Calculated properties

Task: estimate the DFT-r2SCAN result for GaLaOSe2 (space group Pca21).
Answer: rms displacement at 298 K (O, a) 0.084 Å, rms displacement at 298 K (O, b) 0.095 Å, rms displacement at 298 K (O, c) 0.084 Å, rms displacement at 298 K (Se, a) 0.102 Å, rms displacement at 298 K (Se, b) 0.092 Å and rms displacement at 298 K (Se, c) 0.099 Å

Q: What does DFT-r2SCAN give for EuRbO2 (space group R-3m)?
A: The rms displacement at 298 K (Rb, c) is 0.106 Å, the rms displacement at 298 K (Rb, perpendicular to c) is 0.119 Å, the rms displacement at 298 K (Eu, c) is 0.087 Å, the rms displacement at 298 K (Eu, perpendicular to c) is 0.066 Å, the rms displacement at 298 K (O, c) is 0.095 Å and the rms displacement at 298 K (O, perpendicular to c) is 0.089 Å.

Q: What does DFT-r2SCAN give for hcp Al (space group P63/mmc)?
A: The rms displacement at 298 K (Al, c) is 0.101 Å and the rms displacement at 298 K (Al, perpendicular to c) is 0.095 Å.

Q: What does DFT-r2SCAN give for ThTa2O7 (space group C2/m)?
A: The rms displacement at 298 K (O, a) is 0.082 Å, the rms displacement at 298 K (O, b) is 0.109 Å and the rms displacement at 298 K (O, c) is 0.086 Å.

Q: What does r2SCAN+rVV10 give for MgCdZn2Te4 (space group I-42m)?
A: The rms displacement at 298 K (Te, c) is 0.115 Å and the rms displacement at 298 K (Te, perpendicular to c) is 0.117 Å.

Task: estimate the DFT-r2SCAN result for trechmannite (AgAsS2).
Answer: rms displacement at 298 K (Ag, c) 0.173 Å, rms displacement at 298 K (Ag, perpendicular to c) 0.168 Å, rms displacement at 298 K (As, c) 0.128 Å, rms displacement at 298 K (As, perpendicular to c) 0.119 Å, rms displacement at 298 K (S, c) 0.145 Å and rms displacement at 298 K (S, perpendicular to c) 0.119 Å

Q: What does DFT-r2SCAN give for Cu2SiSeS2 (space group Imm2)?
A: The rms displacement at 298 K (Cu, a) is 0.118 Å, the rms displacement at 298 K (Cu, b) is 0.127 Å, the rms displacement at 298 K (Cu, c) is 0.128 Å, the rms displacement at 298 K (Si, a) is 0.086 Å, the rms displacement at 298 K (Si, b) is 0.084 Å and the rms displacement at 298 K (Si, c) is 0.087 Å.

Q: What does r2SCAN+U give for PtNiZnO4 (space group Imma)?
A: The rms displacement at 298 K (Pt, a) is 0.056 Å, the rms displacement at 298 K (Pt, b) is 0.047 Å, the rms displacement at 298 K (Pt, c) is 0.053 Å, the rms displacement at 298 K (O, a) is 0.073 Å, the rms displacement at 298 K (O, b) is 0.067 Å and the rms displacement at 298 K (O, c) is 0.071 Å.